Simulation summary

- H-passivated Si(100)-2×1 surface made up of H–Si–Si–H dimers, band of the bend of SiH bonded to three Si (2 modes per cell) at the reacting site before the step Si-H* + SiMe3(NMe2) → Si-SiMe3* + HNMe2, supercell cross-section 1.2 nm²: GGA-PBEsol (remark: not checked against measurements; rough, from few k-points) in-plane IR intensity per cell (x + y) 580 km/mol